Calculated properties

Within LDA + Landauer transport, bcc-Mo(110)/MoO2/bcc-Mo(110) with a roughly 14 Å melt-quenched MoO2 layer (the lowest in energy of 3 small samples, listed from the bottom up, close-packed rows parallel) (remark: the same calculation in r2SCAN missed its lab check on sharp joins of pure metals; a learned potential made the glass; its magnetic state is unsure) is found to have a spin-up RA product of 33.3 fΩ m² and a specific resistance of the spin-down channel of 19.0 fΩ m². Within DFT (LDA), calcium- and silicon-codoped wurtzite AlN, with 16.7% and 16.7% of cation sites occupied, respectively (stress-free, one quasi-random Al32Ca8Si8N48 cell, uniform polarization reversal through the layered hexagonal structure) (remark: the same calculation in r2SCAN+rVV10 missed its lab check; real films switch at far lower fields) is found to have an intrinsic coercive field from the maximum slope of the switching path, forward of 32.6 MV/cm and a backward-switching intrinsic E_c, from the steepest gradient of the energy–polarization path of 33.1 MV/cm. Within r2SCAN+rVV10, Bi on S's site in 2H-MoS2 in P63/mmc is found to have a no. of unpaired electrons for defect charge 0 of 1, a no. of unpaired electrons for defect charge -1 of 0.0 and an on-site magnetic moment of Bi in the 0 charge state, integrated over the PAW sphere of 0.17 μ_B. The band of the antisymmetric Si-C stretch of CH3 bonded to Si (mixed with the rock of CH3 bonded to Si; one mode per cell) at the reacting site after the step SiMe3(NMe2) → SiMe3* + NMe2* on bare AlN(10-10) (0.9 nm² cell) was studied in r2SCAN+rVV10 (remark: the product may have lower forms), where its mean length of the bonds involved in the stretch equals 1.867 Å, its Cartesian harmonic force constant k coupling the two atoms along their bond equals 14.6 eV/Å² and its band composition (share of the assigned motion) equals 48 %. gaseous BMe2Cl (name: chlorodimethylborane) was studied in ωB97X-D3(BJ), where its Hirshfeld charge on B equals 0.19 e, its Hirshfeld group charge of each methyl ligand equals -0.05 e and its Hirshfeld charge on Cl equals -0.09 e. Se on N's site at the I2 stacking fault on (0001) in GaN in P63mc (charge +1) was studied in HSE06 on r2SCAN geometries (remark: not checked against measurements), where its dopant segregation energy at the site closest to the fault plane, taken from the side of the polar fault with the lower dopant energy, negative values meaning segregation is favored equals -0.025 eV and its minimum segregation energy over sites near the planar fault, for the side of the polar fault on which the defect has the lower energy, negative if bound to the fault equals -0.038 eV. Within r2SCAN-D4//ωB97X-D3(BJ), the gas-phase ion-pair formation e⁻ + ZrCl2(NH2)2 → ZrCl2(NH2)⁺ + NH2⁻ + e⁻ (remark: not checked against measurements) is found to have a thermochemical threshold at 0 K of 10.62 eV. Within HSE06-D3(BJ)//r2SCAN+rVV10, the reaction Hf(OCH3)3* + CH3OH(g) → Hf(OCH3)4* + H* (on O) at a top Hf atom (originally bonded to 5 O) on clean amorphous HfO2 surface (1.19 nm² cell) (remark: not checked against measurements; a state may be metastable; one patch of a glass that a learned potential made) is found to have a reaction energy ΔE for taking up the ligand of -0.59 eV.